Benchmark for RuTi (Pm-3m)

### Band gap
| source | value | notes |
|---|---|---|
| lab | 0 eV | B2, a metal, no gap |
| LDA | 0.00 eV | calculated |